With optB88-vdW//rev-vdW-DF2, we obtain for the reaction TiF4(g) + 5/2 [AlI3]2(g) + 7/2 H2(g) → TiAl(s) + 4 AlFI2(g) + 7 HI(g) (remark: this method missed its lab check, putting depositions too far uphill) an electronic contribution to the reaction energy of 9.26 eV, a Gibbs reaction energy at 200 °C, all gases at 1 bar each of 5.77 eV, a Gibbs reaction energy at 300 °C, all gases at 1 bar each of 5.12 eV and a Gibbs reaction energy at 400 °C, all gases at 1 bar each of 4.48 eV.